At the GGA-PBE level, Os8IrB (P-6m2) shows a magnetic moment per atom of 0.00 μ_B/atom. At the r²SCAN level, YbZr2O5 (Cmcm) shows a magnetic moment per atom of 0.00 μ_B/atom. According to HSE06, VReCl6 (P312) has a magnetic moment per atom of 0.00 μ_B/atom. At the GGA-PBE level, Sn2Mo3F13 (P-1) shows a magnetic moment per atom of 0.00 μ_B/atom. At the r²SCAN level, Rh2CdIn (Fm-3m) shows a magnetic moment per atom of 0.00 μ_B/atom. At the r2SCAN+U level, AgWF8 (P21) shows a magnetic moment per atom of 0.00 μ_B/atom. According to r2SCAN+D4, SbI3Cl6 (C2) has a magnetic moment per atom of 0.00 μ_B/atom. At the r²SCAN level, MnOsSi2 (Fm-3m) shows a magnetic moment per atom of 0.15 μ_B/atom. At the r²SCAN level, NiRhH (P3m1) shows a magnetic moment per atom of 0.39 μ_B/atom. According to GGA-PBE, PbGeTeSe (R3m) has a magnetic moment per atom of 0.00 μ_B/atom. At the r2SCAN+rVV10 level, Sr11Bi3N3Te2 (P4/mmm) shows a magnetic moment per atom of 0.00 μ_B/atom. According to r²SCAN, KNb5O8 (P4/m) has a magnetic moment per atom of 0.00 μ_B/atom. At the r²SCAN level, LiMnSe2 (P-3m1) (remark: the magnetic order is undecided) shows a magnetic moment per atom of 1.00 μ_B/atom. According to r²SCAN, La3NiAs5 (P63/mcm) has a magnetic moment per atom of 0.00 μ_B/atom. According to r²SCAN, Ca3Al (Fm-3m) has a magnetic moment per atom of 0.00 μ_B/atom. According to r²SCAN, silylsodium (R3m) has a magnetic moment per atom of 0.00 μ_B/atom. According to r²SCAN, YNi2Si2 (I4/mmm) has a magnetic moment per atom of 0.00 μ_B/atom. At the r2SCAN+rVV10 level, CuPt-ordered GaAs0.5P0.5 (R3m) shows a magnetic moment per atom of 0.00 μ_B/atom. According to r2SCAN+rVV10, KLaMnWO6 (P21/m) has a magnetic moment per atom of 0.00 μ_B/atom. According to r²SCAN, Li4Ta2S7 (C2/m) has a magnetic moment per atom of 0.00 μ_B/atom. According to r²SCAN, LaGdO2Cl2 (P4mm) has a magnetic moment per atom of 0.00 μ_B/atom. According to r2SCAN+D4, LaVON2 (Pc) has a magnetic moment per atom of 0.00 μ_B/atom. According to r²SCAN, UTiB4 (P6/mmm) (remark: the magnetic order is undecided) has a magnetic moment per atom of 0.18 μ_B/atom. According to r²SCAN, Sc2Zr2CuP4 (P-6m2) has a magnetic moment per atom of 0.00 μ_B/atom.